Relaxed structures from a DFT study of H on Se's site in Ge4Se3S (P-1)

They can include metastable forms and reference structures, such as a clean host or a free molecule. Learned potentials proposed many of the starting structures, and made any amorphous part.

A periodic cell (Ge32HS8Se23, charge -1), relaxed in r2SCAN+rVV10 with forces of up to 0.13 eV/Å left:
64
Lattice="-11.7588 0.0165 -0.0215 3.5389 -2.9523 -10.8487 -3.7098 -11.5476 0.0072" pbc="T T T"
Ge -5.82 -13.488 -9.49
Ge -3.4 -10.608 -9.459
Ge -7.003 -7.685 -9.516
Ge -1.096 -7.744 -9.496
Ge 1.268 -4.866 -9.497
Ge -9.336 -10.649 -9.372
Ge -4.558 -4.799 -9.441
Se -2.449 -13.891 -9.333
Se -1.242 -5.209 -9.261
Se -8.318 -13.821 -9.188
Se -5.916 -10.945 -9.236
Se -9.493 -8.08 -9.223
Se -3.587 -8.083 -9.225
Se -7.079 -5.149 -9.198
Ge -11.649 -13.849 -8.988
Se -0.022 -11.179 -9.024
H -10.34 -13.29 -7.13
S -2.964 -11.007 -7.094
S -4.099 -5.173 -7.073
S -10.088 -5.134 -7.144
S -8.771 -10.893 -7.028
Se -6.535 -7.991 -7.031
Se -0.675 -8.027 -6.99
Se -1.652 -2.262 -7.017
Ge -7.889 -4.142 -6.936
Ge 0.91 -1.898 -6.869
Ge -1.699 -4.808 -6.754
Ge -8.778 -13.275 -6.685
Ge -12.363 -10.569 -6.677
Ge -6.406 -10.521 -6.737
Ge -4.028 -7.572 -6.725
Ge -9.916 -7.518 -6.74
Ge -10.25 -9.715 -4.161
Ge -7.956 -6.89 -4.197
Ge -5.471 -3.923 -4.239
Ge -3.08 -1.161 -4.213
Ge -4.331 -9.766 -4.146
Ge -2.04 -6.949 -4.144
Ge 0.378 -3.943 -4.113
Ge -9.069 -1.101 -4.123
Se -10.232 -12.265 -3.891
Se -5.432 -6.479 -3.9
Se -4.263 -12.298 -3.815
S -1.955 -9.358 -3.758
S -7.864 -9.313 -3.835
Se -11.294 -6.477 -3.846
S -3.064 -3.572 -3.84
S -8.99 -3.521 -3.826
Se -4.875 -9.353 -1.67
Se -10.762 -9.346 -1.658
Se -8.368 -6.432 -1.669
Se -5.999 -3.574 -1.703
Se -3.558 -0.676 -1.697
Se -2.503 -6.455 -1.645
Se -11.877 -3.574 -1.643
Se -9.422 -0.664 -1.616
Ge -7.394 -9.688 -1.464
Ge -8.509 -3.902 -1.451
Ge -2.647 -3.912 -1.457
Ge -13.284 -9.678 -1.375
Ge -5.002 -6.824 -1.399
Ge -6.054 -1.049 -1.392
Ge -10.859 -6.82 -1.337
Ge -0.172 -1.046 -1.276

A periodic cell (Ge32HS8Se23, atomic moments summing to 0.5 μB), relaxed in r2SCAN+rVV10:
64
Lattice="-11.7588 0.0165 -0.0215 3.5389 -2.9523 -10.8487 -3.7098 -11.5476 0.0072" pbc="T T T"
Ge -11.835 -13.558 -9.543
Ge -5.93 -13.397 -9.514
Ge -6.949 -7.692 -9.521
Ge -1.079 -7.683 -9.51
Ge 1.298 -4.787 -9.489
Ge -3.437 -10.549 -9.433
Ge -4.489 -4.731 -9.435
Se -2.559 -13.799 -9.263
Ge -9.293 -10.632 -9.342
Se -7.007 -5.139 -9.289
Se -5.96 -10.873 -9.198
Se -9.449 -8.06 -9.224
Se -3.571 -8.018 -9.215
Se -1.187 -5.153 -9.218
Se -8.407 -13.77 -9.081
Se -0.027 -11.085 -9.034
H -8.005 -2.764 -7.861
S -3.015 -10.901 -7.051
S -9.948 -5.069 -7.149
S -4.074 -5.138 -7.056
S -8.808 -10.856 -6.972
Se -0.621 -8 -7.006
Se -6.517 -7.913 -7.02
Ge -7.657 -4.271 -6.996
Se -1.712 -2.188 -7.004
Ge -2.907 -13.322 -6.732
Ge -6.444 -10.454 -6.691
Ge -9.844 -7.493 -6.742
Ge -3.999 -7.538 -6.71
Ge -1.695 -4.748 -6.718
Ge -12.402 -10.518 -6.616
Ge -8.935 -13.231 -6.543
Ge -3.1 -1.213 -4.321
Ge -5.447 -3.938 -4.15
Ge -12.762 -12.633 -4.111
Ge -10.239 -9.692 -4.141
Ge -4.329 -9.745 -4.146
Ge -7.938 -6.876 -4.142
Ge -2.023 -6.913 -4.143
Ge 0.431 -3.927 -4.132
Se -4.236 -12.285 -3.872
Se -10.224 -12.233 -3.857
Se -11.27 -6.458 -3.862
S -7.858 -9.281 -3.808
S -1.945 -9.334 -3.786
Se -5.407 -6.49 -3.845
S -3.049 -3.595 -3.83
S -8.947 -3.502 -3.83
Se -11.843 -3.554 -1.665
Se -3.553 -0.675 -1.747
Se -4.865 -9.358 -1.648
Se -10.763 -9.315 -1.64
Se -8.354 -6.407 -1.643
Se -2.467 -6.449 -1.632
Se -5.957 -3.555 -1.647
Se -9.421 -0.633 -1.63
Ge -8.482 -3.87 -1.451
Ge -7.392 -9.708 -1.44
Ge -13.277 -9.643 -1.419
Ge -10.854 -6.781 -1.352
Ge -4.962 -6.825 -1.351
Ge -2.605 -3.904 -1.443
Ge -6.03 -1.029 -1.363
Ge -0.174 -1.035 -1.353

A periodic cell (Ge32HS8Se23, atomic moments summing to 0.5 μB), relaxed in r2SCAN+rVV10:
64
Lattice="-11.7588 0.0165 -0.0215 3.5389 -2.9523 -10.8487 -3.7098 -11.5476 0.0072" pbc="T T T"
Ge -5.889 -13.399 -9.513
Ge -6.983 -7.676 -9.515
Ge -1.091 -7.701 -9.502
Ge 1.308 -4.841 -9.467
Ge -11.75 -13.627 -9.366
Ge -3.432 -10.573 -9.427
Ge -4.526 -4.754 -9.43
Ge -9.3 -10.648 -9.346
Se -7.05 -5.124 -9.252
Se -2.491 -13.858 -9.226
Se -5.957 -10.867 -9.211
Se -9.47 -8.081 -9.212
Se -3.584 -8.043 -9.211
Se -1.194 -5.162 -9.217
Se -8.367 -13.782 -9.117
Se -0.022 -11.121 -9.012
H -8.015 -2.83 -7.663
S -9.991 -5.133 -7.111
S -4.08 -5.126 -7.06
S -8.795 -10.867 -6.986
S -3.003 -10.92 -7.04
Se -0.656 -8.026 -6.994
Se -6.539 -7.949 -7.021
Se -1.718 -2.22 -7.012
Ge -7.708 -4.393 -6.901
Ge -2.923 -13.336 -6.723
Ge -6.429 -10.485 -6.694
Ge -9.889 -7.551 -6.728
Ge -4.025 -7.527 -6.714
Ge -1.697 -4.765 -6.716
Ge -8.973 -13.242 -6.61
Ge -12.4 -10.536 -6.604
Ge -3.134 -1.209 -4.291
Ge -5.481 -3.934 -4.15
Ge -10.27 -9.697 -4.141
Ge -4.367 -9.733 -4.131
Ge -7.95 -6.898 -4.149
Ge -2.05 -6.927 -4.13
Ge 0.404 -3.932 -4.133
Ge -9.044 -1.109 -4.131
Se -4.279 -12.271 -3.865
Se -10.228 -12.243 -3.852
Se -11.295 -6.459 -3.851
S -7.888 -9.303 -3.807
S -1.981 -9.34 -3.772
Se -5.424 -6.482 -3.848
S -3.082 -3.592 -3.831
S -8.967 -3.523 -3.832
Se -8.379 -6.415 -1.652
Se -11.871 -3.564 -1.661
Se -3.582 -0.659 -1.73
Se -4.883 -9.366 -1.63
Se -10.777 -9.329 -1.635
Se -2.497 -6.437 -1.633
Se -5.991 -3.568 -1.644
Se -9.446 -0.648 -1.638
Ge -13.293 -9.662 -1.411
Ge -7.411 -9.695 -1.438
Ge -8.509 -3.884 -1.443
Ge -2.637 -3.891 -1.445
Ge -6.058 -1.036 -1.354
Ge -0.202 -1.045 -1.364
Ge -10.875 -6.796 -1.343
Ge -4.991 -6.834 -1.347

A periodic cell (Ge32HS8Se23, charge +1), relaxed in HSE06:
64
Lattice="-11.7588 0.0165 -0.0215 3.5389 -2.9523 -10.8487 -3.7098 -11.5476 0.0072" pbc="T T T"
Ge -5.981 -13.341 -9.696
Ge -3.391 -10.543 -9.462
Ge -6.966 -7.716 -9.544
Ge -1.069 -7.663 -9.506
Ge -4.536 -4.791 -9.487
Ge -11.836 -13.609 -9.39
Ge 1.292 -4.779 -9.434
Se -5.924 -10.835 -9.268
Ge -9.252 -10.689 -9.339
Se -7.052 -5.165 -9.307
Se -8.467 -13.802 -9.217
Se -9.441 -8.131 -9.184
Se -3.556 -8.018 -9.22
Se -1.198 -5.136 -9.21
Se -2.566 -13.806 -9.108
Se 0.029 -11.138 -8.918
H -7.92 -2.826 -7.699
S -3.016 -10.853 -7.051
S -9.928 -5.121 -7.118
S -4.095 -5.144 -7.109
Se -1.893 -2.157 -7.117
S -8.621 -10.996 -6.997
Se -0.626 -7.959 -7.001
Se -6.499 -7.926 -7.049
Ge -7.64 -4.444 -6.954
Ge -8.269 -13.324 -6.656
Ge -6.283 -10.439 -6.746
Ge -9.849 -7.539 -6.718
Ge -3.997 -7.531 -6.726
Ge -1.754 -4.727 -6.737
Ge -3.035 -13.207 -6.601
Ge -0.657 -10.463 -6.531
Ge -10.22 -9.736 -4.137
Ge -4.385 -9.7 -4.088
Ge -7.917 -6.908 -4.146
Ge -2.038 -6.909 -4.118
Ge -11.325 -3.947 -4.138
Ge -5.452 -3.949 -4.128
Ge -3.111 -1.179 -4.101
Ge -9.031 -1.137 -4.114
Se -10.226 -12.285 -3.887
Se -4.33 -12.269 -3.842
S -7.846 -9.319 -3.787
S -1.991 -9.323 -3.774
Se -11.274 -6.486 -3.848
Se -5.395 -6.502 -3.842
S -3.057 -3.563 -3.773
S -8.944 -3.53 -3.811
Se -10.785 -9.344 -1.66
Se -8.348 -6.445 -1.658
Se -11.848 -3.575 -1.66
Se -9.456 -0.652 -1.658
Se -3.578 -0.67 -1.673
Se -4.882 -9.351 -1.604
Se -2.468 -6.461 -1.619
Se -5.97 -3.583 -1.644
Ge -13.307 -9.662 -1.431
Ge -7.405 -9.676 -1.435
Ge -10.847 -6.804 -1.352
Ge -8.487 -3.918 -1.437
Ge -2.603 -3.934 -1.402
Ge -6.079 -1.061 -1.396
Ge -4.967 -6.813 -1.35
Ge -0.187 -1.072 -1.329

A periodic cell (Ge32HS8Se23, net moment 1 μB), relaxed in HSE06:
64
Lattice="-11.7588 0.0165 -0.0215 3.5389 -2.9523 -10.8487 -3.7098 -11.5476 0.0072" pbc="T T T"
Ge -5.811 -13.414 -9.551
Ge -6.959 -7.704 -9.601
Ge -1.058 -7.646 -9.535
Ge -4.504 -4.791 -9.518
Ge -9.263 -10.646 -9.447
Ge -3.362 -10.578 -9.425
Se -7.034 -5.162 -9.367
Ge 1.402 -4.789 -9.435
Se -8.326 -13.789 -9.332
Se -5.891 -10.883 -9.254
Se -9.462 -8.097 -9.282
Se -3.546 -8.041 -9.237
Se -1.135 -5.111 -9.249
Se -2.172 -13.849 -9.015
Se 0.069 -11.294 -9.008
Ge -11.605 -13.548 -7.809
S -8.752 -10.924 -7.099
S -2.956 -10.939 -7.054
Se -6.525 -7.96 -7.094
Se -0.62 -7.987 -7.053
S -9.899 -5.221 -7.119
S -4.093 -5.134 -7.143
Se -1.816 -2.206 -7.06
Ge -7.604 -4.6 -6.986
Ge -8.967 -13.291 -6.916
Ge -6.39 -10.51 -6.772
Ge -9.845 -7.625 -6.796
Ge -4.02 -7.524 -6.758
Ge -1.722 -4.743 -6.779
Ge -12.357 -10.497 -6.665
Ge -3.007 -13.339 -6.639
H -12.354 -12.924 -6.542
Ge -10.251 -9.716 -4.161
Ge -7.914 -6.921 -4.199
Ge 0.412 -3.962 -4.153
Ge -5.46 -3.942 -4.17
Ge -3.156 -1.162 -4.169
Ge -12.814 -12.615 -4.057
Ge -4.367 -9.726 -4.135
Ge -2.031 -6.941 -4.147
Se -10.26 -12.259 -3.901
Se -4.341 -12.279 -3.866
Se -11.273 -6.492 -3.879
Se -5.396 -6.497 -3.893
S -7.858 -9.322 -3.835
S -1.975 -9.346 -3.796
S -3.075 -3.567 -3.813
S -8.984 -3.494 -3.838
Se -10.752 -9.355 -1.68
Se -4.882 -9.373 -1.666
Se -2.488 -6.468 -1.653
Se -8.35 -6.441 -1.71
Se -11.88 -3.579 -1.695
Se -5.996 -3.577 -1.684
Se -3.597 -0.671 -1.686
Se -9.479 -0.658 -1.594
Ge -7.405 -9.684 -1.476
Ge -8.511 -3.913 -1.485
Ge -13.282 -9.655 -1.444
Ge -10.84 -6.825 -1.39
Ge -4.985 -6.847 -1.401
Ge -2.636 -3.931 -1.448
Ge -0.241 -1.071 -1.36
Ge -6.096 -1.049 -1.413

A periodic cell (Ge32HS8Se23, charge -1), relaxed in HSE06 with forces of up to 0.11 eV/Å left:
64
Lattice="-11.7588 0.0165 -0.0215 3.5389 -2.9523 -10.8487 -3.7098 -11.5476 0.0072" pbc="T T T"
Ge -5.807 -13.439 -9.562
Ge -9.47 -10.48 -9.589
Ge -6.95 -7.645 -9.566
Ge -0.984 -7.721 -9.517
Ge -4.505 -4.814 -9.5
Se -8.317 -13.816 -9.388
Ge -3.373 -10.625 -9.419
Ge 1.473 -4.773 -9.373
Se -5.929 -10.915 -9.281
Se -0.137 -10.844 -9.266
Se -3.509 -8.096 -9.263
Se -9.458 -7.96 -9.274
Se -1.076 -5.102 -9.253
Se -7.014 -5.143 -9.206
Se -1.874 -13.83 -8.916
Ge -7.817 -2.358 -7.499
S -8.905 -10.892 -7.233
S -2.961 -10.929 -7.055
Se -6.506 -8.02 -7.087
S -9.937 -5.227 -7.054
S -4.036 -5.168 -7.149
Se -1.753 -2.206 -7.091
Ge -9.066 -13.254 -7.048
Se -0.645 -7.931 -7.015
Ge -6.522 -10.569 -6.838
Ge -0.548 -10.498 -6.837
Ge -9.877 -7.6 -6.77
Ge -3.989 -7.574 -6.787
Ge -1.658 -4.757 -6.814
Ge -7.624 -4.737 -6.728
Ge -2.96 -13.32 -6.627
H -12.269 -13.114 -6.328
Ge -10.265 -9.717 -4.188
Ge -4.355 -9.728 -4.153
Ge -7.906 -6.93 -4.23
Ge -2.029 -6.94 -4.175
Ge -5.468 -3.967 -4.209
Ge -3.167 -1.149 -4.183
Ge -12.816 -12.607 -4.073
Ge 0.397 -3.952 -4.146
Se -10.264 -12.259 -3.907
Se -4.344 -12.28 -3.851
S -7.87 -9.355 -3.861
Se -11.28 -6.485 -3.87
Se -5.399 -6.504 -3.874
S -1.976 -9.339 -3.785
S -3.083 -3.556 -3.828
S -8.998 -3.49 -3.83
Se -4.894 -9.372 -1.682
Se -10.765 -9.342 -1.697
Se -8.348 -6.432 -1.717
Se -2.486 -6.443 -1.682
Se -11.883 -3.559 -1.683
Se -6.003 -3.569 -1.718
Se -3.592 -0.669 -1.691
Se -9.476 -0.659 -1.597
Ge -7.424 -9.68 -1.511
Ge -8.51 -3.91 -1.478
Ge -2.648 -3.912 -1.463
Ge -13.289 -9.648 -1.424
Ge -4.975 -6.856 -1.357
Ge -10.834 -6.813 -1.37
Ge -6.094 -1.05 -1.42
Ge -0.233 -1.054 -1.343

A periodic cell (Ge32HS8Se23, charge +1), relaxed in DD-RSH-CAM:
64
Lattice="-11.7588 0.0165 -0.0215 3.5389 -2.9523 -10.8487 -3.7098 -11.5476 0.0072" pbc="T T T"
Ge -5.982 -13.342 -9.697
Ge -6.963 -7.706 -9.551
Ge -3.393 -10.55 -9.463
Ge -1.068 -7.658 -9.514
Ge -4.533 -4.793 -9.489
Ge -11.833 -13.609 -9.402
Ge 1.293 -4.781 -9.44
Se -5.929 -10.831 -9.272
Ge -9.247 -10.694 -9.346
Se -7.053 -5.148 -9.316
Se -8.471 -13.802 -9.223
Se -9.44 -8.13 -9.186
Se -3.556 -8.02 -9.219
Se -1.2 -5.127 -9.218
Se -2.57 -13.804 -9.112
Se 0.029 -11.132 -8.921
H -7.926 -2.834 -7.709
S -9.932 -5.111 -7.114
S -4.098 -5.145 -7.103
Se -1.899 -2.159 -7.112
S -8.622 -10.995 -6.992
S -3.021 -10.853 -7.043
Se -0.631 -7.957 -6.995
Se -6.505 -7.934 -7.046
Ge -7.642 -4.438 -6.949
Ge -6.282 -10.448 -6.736
Ge -9.851 -7.53 -6.709
Ge -3.999 -7.532 -6.716
Ge -1.755 -4.73 -6.731
Ge -8.274 -13.325 -6.645
Ge -3.041 -13.208 -6.595
Ge -0.662 -10.461 -6.526
Ge -7.912 -6.911 -4.154
Ge -10.218 -9.731 -4.146
Ge -4.384 -9.693 -4.097
Ge -2.035 -6.911 -4.128
Ge 0.432 -3.962 -4.124
Ge -5.452 -3.947 -4.135
Ge -3.099 -1.183 -4.105
Ge -9.028 -1.14 -4.113
Se -10.217 -12.284 -3.892
Se -4.314 -12.265 -3.845
S -7.843 -9.321 -3.794
S -1.988 -9.326 -3.781
Se -11.266 -6.486 -3.849
Se -5.386 -6.501 -3.846
S -3.053 -3.567 -3.781
S -8.942 -3.533 -3.82
Se -10.783 -9.354 -1.654
Se -8.348 -6.445 -1.655
Se -11.845 -3.582 -1.653
Se -9.458 -0.651 -1.651
Se -3.579 -0.669 -1.671
Se -4.879 -9.358 -1.599
Se -2.468 -6.464 -1.618
Se -5.969 -3.59 -1.635
Ge -13.31 -9.66 -1.428
Ge -7.406 -9.67 -1.433
Ge -8.491 -3.915 -1.434
Ge -2.606 -3.93 -1.399
Ge -6.082 -1.064 -1.387
Ge -10.847 -6.809 -1.341
Ge -4.97 -6.816 -1.342
Ge -0.189 -1.073 -1.319

A periodic cell (Ge32HS8Se23, net moment 1 μB), relaxed in DD-RSH-CAM:
64
Lattice="-11.7588 0.0165 -0.0215 3.5389 -2.9523 -10.8487 -3.7098 -11.5476 0.0072" pbc="T T T"
Ge -5.812 -13.413 -9.561
Ge -6.96 -7.704 -9.614
Ge -9.263 -10.649 -9.453
Ge -1.058 -7.648 -9.544
Ge -4.503 -4.793 -9.522
Ge -3.358 -10.581 -9.429
Se -7.036 -5.16 -9.365
Ge 1.405 -4.792 -9.439
Se -8.33 -13.787 -9.331
Se -5.893 -10.88 -9.256
Se -9.465 -8.098 -9.283
Se -3.548 -8.04 -9.234
Se -1.135 -5.109 -9.25
Se -2.171 -13.847 -9.017
Se 0.066 -11.289 -9.013
Ge -11.6 -13.551 -7.811
S -8.755 -10.922 -7.096
Se -6.528 -7.958 -7.096
Se -0.622 -7.986 -7.052
S -9.902 -5.22 -7.114
S -4.094 -5.132 -7.138
Se -1.818 -2.204 -7.06
S -2.958 -10.937 -7.049
Ge -7.603 -4.61 -6.97
Ge -8.959 -13.29 -6.9
Ge -6.392 -10.51 -6.764
Ge -9.844 -7.623 -6.786
Ge -1.722 -4.743 -6.769
Ge -12.358 -10.499 -6.657
Ge -4.021 -7.522 -6.745
Ge -3.006 -13.337 -6.629
H -12.364 -12.917 -6.541
Ge -10.251 -9.716 -4.173
Ge -7.914 -6.923 -4.213
Ge -2.03 -6.943 -4.158
Ge 0.413 -3.961 -4.164
Ge -5.46 -3.94 -4.179
Ge -3.158 -1.165 -4.18
Ge -12.817 -12.614 -4.065
Ge -4.368 -9.725 -4.143
Se -10.258 -12.263 -3.904
Se -4.338 -12.282 -3.868
Se -11.269 -6.494 -3.879
Se -5.392 -6.499 -3.896
S -7.857 -9.324 -3.839
S -1.974 -9.348 -3.801
S -3.073 -3.57 -3.818
S -8.982 -3.494 -3.844
Se -10.749 -9.358 -1.681
Se -4.879 -9.376 -1.662
Se -2.486 -6.469 -1.653
Se -8.347 -6.441 -1.714
Se -11.878 -3.582 -1.696
Se -5.994 -3.579 -1.68
Se -3.595 -0.671 -1.688
Se -9.477 -0.658 -1.592
Ge -7.406 -9.682 -1.471
Ge -8.514 -3.91 -1.482
Ge -13.284 -9.65 -1.44
Ge -10.838 -6.825 -1.38
Ge -4.985 -6.847 -1.393
Ge -2.638 -3.928 -1.445
Ge -0.242 -1.071 -1.35
Ge -6.097 -1.049 -1.404

A periodic cell (Ge32HS8Se23, charge -1), relaxed in DD-RSH-CAM with forces of up to 0.20 eV/Å left:
64
Lattice="-11.7588 0.0165 -0.0215 3.5389 -2.9523 -10.8487 -3.7098 -11.5476 0.0072" pbc="T T T"
Ge -5.804 -13.44 -9.571
Ge -9.468 -10.485 -9.593
Ge -6.949 -7.648 -9.577
Ge -0.982 -7.725 -9.526
Ge -4.501 -4.817 -9.505
Se -8.317 -13.814 -9.389
Ge -3.37 -10.629 -9.423
Ge 1.476 -4.776 -9.38
Se -5.931 -10.913 -9.283
Se -0.141 -10.849 -9.266
Se -3.511 -8.095 -9.263
Se -9.46 -7.961 -9.275
Se -1.078 -5.1 -9.255
Se -7.015 -5.142 -9.208
Se -1.882 -13.828 -8.918
Ge -7.814 -2.354 -7.507
S -8.905 -10.888 -7.229
S -2.963 -10.926 -7.05
Se -6.51 -8.017 -7.085
S -9.939 -5.226 -7.052
S -4.038 -5.167 -7.144
Se -1.757 -2.204 -7.089
Ge -9.056 -13.251 -7.038
Se -0.649 -7.93 -7.012
Ge -6.52 -10.57 -6.829
Ge -0.55 -10.499 -6.826
Ge -9.877 -7.599 -6.761
Ge -3.988 -7.573 -6.777
Ge -1.658 -4.759 -6.806
Ge -7.623 -4.742 -6.72
Ge -2.961 -13.318 -6.617
H -12.278 -13.106 -6.325
Ge -10.266 -9.716 -4.196
Ge -4.356 -9.727 -4.161
Ge -7.906 -6.932 -4.24
Ge -2.029 -6.941 -4.184
Ge -5.468 -3.965 -4.218
Ge 0.397 -3.95 -4.155
Ge -3.169 -1.149 -4.192
Ge -12.817 -12.606 -4.081
Se -10.26 -12.262 -3.911
Se -4.341 -12.282 -3.854
S -7.869 -9.358 -3.866
Se -11.276 -6.486 -3.871
Se -5.395 -6.506 -3.875
S -1.975 -9.341 -3.789
S -3.081 -3.557 -3.833
S -8.997 -3.491 -3.835
Se -4.892 -9.375 -1.679
Se -10.762 -9.345 -1.694
Se -8.345 -6.432 -1.716
Se -2.483 -6.443 -1.68
Se -11.88 -3.562 -1.681
Se -6.001 -3.571 -1.715
Se -3.589 -0.669 -1.689
Se -9.473 -0.659 -1.595
Ge -7.427 -9.677 -1.508
Ge -8.514 -3.905 -1.475
Ge -2.65 -3.908 -1.459
Ge -13.291 -9.643 -1.421
Ge -10.835 -6.812 -1.361
Ge -6.095 -1.049 -1.412
Ge -4.975 -6.856 -1.347
Ge -0.235 -1.053 -1.335
